{"formula": "Nb6MnTl", "sg": "Pm-3", "xc": "HSE06 hybrid DFT", "calculated band gap [eV]": 0.0}
{"formula": "BaSrMgS2I2", "sg": "I4mm", "xc": "HSE06 hybrid DFT", "calculated band gap [eV]": 3.2}
{"formula": "Rb2Cu2STe", "sg": "Amm2", "case": "-3% uniaxial strain along [010]", "xc": "HSE06 hybrid DFT", "calculated band gap [eV]": 2.5}
{"formula": "PbGeTeO6", "sg": "P-6c2", "case": "using the BaGeTeO6 cell parameters", "xc": "MN12-SX", "calculated band gap [eV]": 4.1}
{"formula": "Cd2Pb3Sn3S8", "sg": "Pmm2", "xc": "HSE06 hybrid DFT", "calculated band gap [eV]": 0.2}
{"formula": "LaZrP2", "sg": "R-3m", "xc": "optB88-vdW", "calculated band gap [eV]": 0.0}
{"formula": "TeSeO4", "sg": "Ima2", "case": "-1.5% (100) biaxial strain", "xc": "DD-r2SCANH", "calculated band gap [eV]": 4.7}
{"formula": "CdSiSbAs", "sg": "I212121", "xc": "HSE06 hybrid DFT", "calculated band gap [eV]": 0.8}
{"formula": "Bi5SiS4", "sg": "I4/m", "xc": "HSE06 hybrid DFT", "calculated band gap [eV]": 0.0}
{"formula": "ordered Sr0.5Ca0.5AuAl", "sg": "P-3m1", "xc": "HSE06 hybrid DFT", "calculated band gap [eV]": 0.0}
{"formula": "YFe2Ge2", "sg": "I4/mmm", "case": "+0.75% (001) biaxial strain", "xc": "PBEsol+SOC", "calculated band gap [eV]": 0.0, "expt.": "unstrained YFe2Ge2 (ThCr2Si2 type, I4/mmm): band gap = 0 eV (a metal, no gap)"}
{"formula": "delta-WC", "case": "uniaxial [1-100] strain of +1.2%", "xc": "HSEsol", "calculated band gap [eV]": 0.0, "expt.": "unstrained WC (P-6m2): band gap = 0 eV (a metal, no gap)"}
{"formula": "HfTa6P4", "sg": "P-6m2", "xc": "HSE06 hybrid DFT", "calculated band gap [eV]": 0.0}
{"formula": "Ca4SbBr5", "sg": "C2/m", "case": "uniaxial [010] strain of +3%", "xc": "HISS", "calculated band gap [eV]": 2.6}
{"formula": "CaTl2Bi2", "sg": "P63/mmc", "xc": "r2SCAN+rVV10", "calculated band gap [eV]": 0.0}
{"formula": "Ti2Cr2C3N", "sg": "R-3m", "xc": "HSE06 hybrid DFT", "calculated band gap [eV]": 0.0}
{"formula": "ordered Si0.125Ge0.875", "sg": "P-4m2", "case": "uniaxial [001] strain of +1.5%", "xc": "DFT-LDA", "remark": "doubtful: the gap is so narrow that the bands may be crossed or inverted", "calculated band gap [eV]": 0.1}
{"formula": "Rb2Sn2O3", "sg": "R-3m", "case": "+2.4% shear deformation between [1-100] and [0001]", "xc": "GLLB-SC", "calculated band gap [eV]": 2.3}
{"formula": "WRh2Al", "sg": "P4/mmm", "case": "+2% biaxial strain in the (100) plane, other dimensions held", "xc": "HSE06 hybrid DFT", "calculated band gap [eV]": 0.0}
{"formula": "ordered Mg6ZnIn1.5Ga0.5", "sg": "P-6", "xc": "LAK", "calculated band gap [eV]": 0.0}
{"formula": "ordered Mg0.4Hg0.6S0.2Se0.8", "sg": "R3m", "xc": "HSE06 hybrid DFT", "calculated band gap [eV]": 0.8}
{"formula": "ZnS", "sg": "P63mc", "case": "+1% (0001) biaxial strain", "xc": "r2SCAN meta-GGA", "calculated band gap [eV]": 2.6, "expt.": "unstrained ZnS (cubic, F-43m): band gap = 3.68 eV (298 K)"}
{"formula": "RbCdSbCl6", "sg": "P312", "case": "+2.4% (0001) biaxial strain", "xc": "HSE06 hybrid DFT", "calculated band gap [eV]": 4.2}
{"formula": "Hf4AuAsO2", "sg": "P-6m2", "xc": "LAK", "calculated band gap [eV]": 0.0}